First-principles data

Crystal & Space group & Case & Theory & Remark & Result \\
\hline
protolytic ligand substitution of VCl4(g) with CH3CH(CH3)OH(g) that produces V(CH3CH(CH3)O)Cl3(g) and releases HCl(g) & - & - & transition-state theory with Eckart tunneling on r2SCAN-D4//ωB97X-D3(BJ) & the same calculation in ωB97M-V missed its lab check on rates & log10 of the high-pressure-limit rate constant (cm³ molecule⁻¹ s⁻¹) at 100 °C -14.5; log10 of the high-pressure-limit rate constant (cm³ molecule⁻¹ s⁻¹) at 200 °C -14.6; log10 of the high-pressure-limit rate constant (cm³ molecule⁻¹ s⁻¹) at 300 °C -14.6; log10 of the high-pressure-limit rate constant (cm³ molecule⁻¹ s⁻¹) at 400 °C -14.5 \\
AlH2Cp adsorbed on Al-terminated Ni2Al3(10-11) & - & - & rev-vdW-DF2 & an adsorbate's ring lies on the surface, and has nearly left its metal & shortest Al-Al bond length at the adsorbate/surface interface 2.58 Å; minimum bond length from adsorbed-species aluminum to surface nickel 2.71 Å; minimum bond length from adsorbed-species carbon to surface aluminum 2.01 Å; minimum bond length from adsorbed-species hydrogen to surface aluminum 1.79 Å; maximum C–C bond distance in the adsorbate 1.56 Å; Al-C bond length of the adsorbed species 1.96 Å \\
a bilayer of HfSSe (S-Hf-Se from the bottom) on GaSe in AbbA CaB stacking & - & sites lettered from the bottom, anions in capitals, strained to a common lattice & HSE06 on r2SCAN+rVV10 geometries & not checked against measurements & E_VBM relative to the top-surface vacuum level, at k = Γ + 0.17(K − Γ) -6.303 eV; VBM weight on layer 1 from the bottom 89 %; VBM weight on layer 2 from the bottom 11 %; conduction band minimum at M relative to the top vacuum level -4.830 eV; wavefunction weight on layer 1 from the bottom at the conduction band edge Ec 0.00 %; wavefunction weight on layer 2 from the bottom at the conduction band edge Ec 100 % \\
beta-Ga2O3 & C2/m & manganese-on-gallium substitution, charge -1, spin 5/2, on the Ga site with 6 O at a mean 2.00 Å, about Cs symmetry, nucleus: O with 2 Ga at 1.80 Å and 1 Mn at 2.06 Å, 2.06 Å from the atom with the most spin & HSE06 & - & isotropic hyperfine interaction with the oxygen-17 nucleus -10.6 MHz; anisotropic ¹⁷O hyperfine coupling constant b (A∥ = a + 2b) -0.86 MHz; quadrupolar coupling constant χ of oxygen-17 5.75 MHz; EFG asymmetry parameter η 0.56; spin density integrated over the atom's Voronoi cell 0.056 electrons; integrated s spin density inside the atomic PAW sphere 0.005 electrons \\
hydroxylated monoclinic HfO2(-111), with 2.3 terminal OH, 2.3 bridging OH and 2.3 H2O per nm² & - & reaction O-H* + MoO2Cl2 → O-MoO2Cl* + HCl (first ligand exchange), 1.31 nm² cell & r2SCAN+rVV10 & other bonds change too & vacuum-referenced highest occupied level of the reacted slab once any volatile product has desorbed -6.95 eV; lowest unoccupied eigenvalue of the final-state slab (E_vac = 0, any gas-phase product removed) -4.21 eV; reaction-induced change in the cell's outward surface dipole, with any gaseous byproduct removed, relative to the surface before the step -0.29 e Å \\
surface reaction Ni(CO)4(a) → Ni(CO)3(a) + CO(a) on Si-terminated NiSi2(111) with H preadsorbed at 5.2 atoms nm⁻² & - & slab cell with a surface area of 1.15 nm² & RPBE//rev-vdW-DF2 & - & transition-state destabilisation relative to the clean surface, both energies referenced to the gas (positive = less stable) -0.03 eV \\
MoF6 on Si-terminated Mo3Si(110) with 17.7 Mo atoms per nm² preadsorbed & - & slab cell with a surface area of 1.35 nm² & RPBE//rev-vdW-DF2 & the same calculation in rev-vdW-DF2 missed its lab check on clean surfaces; it may split as it lands & adsorption energy ΔE_ads (exothermic negative) -4.06 eV \\
amorphous InGaO_x (In/Ga = 1/2) & - & Ga atom (bonded to 5 O; to 4 O without the defect; 3.68 Å from the defect) at interstitial H (charge -1; as H on metal; nearest metals Ga at 1.8 Å, In at 2.1 Å, In at 2.4 Å, In at 3.3 Å and Ga at 3.5 Å) & LAK on r2SCAN geometries & such values missed their lab check; a learned potential made the glass; usually not the lowest form at this charge; includes a lasting rearrangement of the glass & nuclear quadrupole coupling constant C_Q of ⁷¹Ga 22.6 MHz \\
clean (010) face of orthorhombic NiSi (Pnma, shortest axis b) & - & surface Si atom (bonded to 4 Ni and Si, and to Zn of the adsorbate; 0.1 Å below the adsorbate-free surface's top heavy atom) beside intact adsorbed ZnEt2, surface coverage 0.44 nm⁻² & r2SCAN ΔSCF on r2SCAN+rVV10 geometries & its lab check passed, but had no case like this; the thin slab distorts; the surface is metastable, as it has a lower form; at best metastable, as a reacted form is lower & Si 2p3/2 BE (vs. EF, one-point calibration to experiment) 99.27 eV; EB(Si 2p3/2) − EB(substrate Si 2p3/2) -0.30 eV; Si 2p3/2 initial-state shift vs. the substrate line -0.06 eV; final-state contribution to the Si 2p3/2 core-level shift relative to the substrate peak -0.24 eV \\
reaction MoCp2Cl2* → Mo(cyclo[CCHCHCHCH])CpCl2* + H* on Mo(110) precovered with 9.1 CO per nm² & - & slab cell with a surface area of 1.75 nm² & optB88-vdW//rev-vdW-DF2 & the same calculation in rev-vdW-DF2 missed its lab check on clean surfaces' barriers; an adsorbed state may be short-lived & activation energy from the adsorbed reactant 1.30 eV \\
amorphous phase of In-Ga-Zn-O with 1:3:6 cation stoichiometry & - & O atom (neighbours Ga at 1.86 Å (which has 4 O), Zn at 1.99 Å (4 O), Zn at 2.02 Å (3 O), Zn at 2.03 Å (5 O); 2.54 Å from the defect) at an O vacancy holding one H (charge +1; as H on metal; the missing O was bonded to 1 In, 1 Ga and 2 Zn; nearest metals Zn at 1.9 Å, Zn at 2.0 Å, Ga at 2.4 Å, In at 2.4 Å and Zn at 2.9 Å) & HSE06 ΔSCF on r2SCAN geometries & not checked against measurements; a learned potential made the glass; without the cell's charged background, about 0.2 eV higher per unit of positive charge & O 1s core-level shift (CLS) from the mean O binding energy in the pristine film 0.73 eV \\
single Hf atom adsorbed on Nb(110) & - & - & transition-state theory on PBEsol with r2SCAN+rVV10's prefactor & the same calculation in r2SCAN+rVV10 missed its lab check on barriers & site-to-site jump frequency per path along the easiest direction at 25 °C 4.5e+07 s⁻¹; site-to-site jump frequency per path along the easiest direction at 100 °C 3.5e+08 s⁻¹; site-to-site jump frequency per path along the easiest direction at 250 °C 3.6e+09 s⁻¹; site-to-site jump frequency per path along the easiest direction at 400 °C 1.3e+10 s⁻¹ \\
MgZnO2 (Pmc21) with Ga on 12.5% of the Zn sites (2.6×10²¹ cm⁻³) & - & ordered alloy, periodic array of neutral dopants, at the undoped r2SCAN lattice, no spin-orbit coupling & TASK on r2SCAN geometries & not checked against measurements & calculated undoped band-gap energy Eg0 3.776 eV \\
diamond cubic Si & Fd-3m & substitutional germanium atom complexed with a substitutional nitrogen atom, total magnetic moment 0 μB for q = +1 and 1 μB for q = 0 & r²SCAN & this method missed its lab check & transition level ε(+/0) measured from the VBM 0.04 eV; donor ionization energy (+/0) 0.73 eV \\
one Co adatom on strained Ti(0001) (εxx = εyy = +3%) & - & - & PBEsol & the adatom is metastable, as it's lower once it enters or rearranges the surface; functionals disagree on its spin & nearest-neighbor Ti distance at the lowest-energy site 2.26 Å; perpendicular height over the clean surface's highest atom, in the most favorable site 1.50 Å; absolute Hirshfeld spin moment of the adatom at its most stable site 0.03 μB \\
CH3NC(CH3)O adsorbed on Co(0001) & - & - & rev-vdW-DF2 & - & minimum bond length from adsorbed-species nitrogen to surface cobalt 2.14 Å; minimum bond length from adsorbed-species oxygen to surface cobalt 1.95 Å; max. C-N bond length (adsorbate) 1.47 Å; C–C bond length in the adsorbate 1.50 Å; C-O bond length of the adsorbed species 1.27 Å \\